{"compound": "trigonal Mg₂Mn₂Nb₂O₉", "space_group": "P3̄c1", "system": "ion: Cu, by: interstitial, directions: 1", "method": "a learned potential (on structures that it relaxed and DFT didn't)", "migration barrier for interstitial Cu along the easiest path, by a learned potential [eV]": 0.56}